Q: What does PBE+D3(BJ) give for ordered Mo0.75W0.25Se2 (Pmm2)?
A: The lattice constant a is 3.276 Å, the lattice constant b is 12.72 Å, the lattice constant c is 5.675 Å, the density is 7.745 g/cm³, the mean distance to the nearest neighbour is 2.527 Å and the shortest distance from Se to its first shell of neighbours is 2.526 Å.

Q: What does DFT (PBEsol) give for VNiF (R3m) ((0001) plane strained biaxially by -0.75%)?
A: The volume is 10.7 Å³/atom.